First-principles data

1. amorphous HfO2 with 6.7 F per nm², surface Hf atom (bonded to 5 O and F, and to Cl of the adsorbate; 3.2 Å below the adsorbate-free surface's top heavy atom) beside reacted MoO2Cl2 (split into ClMoO2 (on Hf and O) and Cl (on Hf)), coverage 0.84 per nm²: PBEsol ΔSCF on r²SCAN+rVV10 geometries (remark: its lab check passed, but had no case like this; one small patch, and a learned potential made the glass; the surface is metastable, as it has a lower form; its calibration, in a metal, may not carry over; other products may be lower; less sure for a transition metal in a compound) BE(Hf 4f7/2) relative to E_vac of the surface prior to adsorption (single-line experimental calibration) 21.78 eV
2. (101) surface of α-cristobalite SiO2 with a single-silanol density of 4.9 nm⁻², Hf atom (in C9H21HfO3; bonded to 3 O, and to 2 O of the surface) of the adsorbed product of the step O-H* + Hf(OiPr)4 → O-Hf(OiPr)3* + iPrOH, surface concentration Γ = 0.61 nm⁻²: r²SCAN ΔSCF on r²SCAN+rVV10 geometries (remark: its lab check passed, but had no case like this; its calibration, in a metal, may not carry over; the product may have lower forms; less sure for a transition metal in a compound) BE(Hf 4f7/2) relative to E_vac of the surface prior to adsorption (single-line experimental calibration) 21.93 eV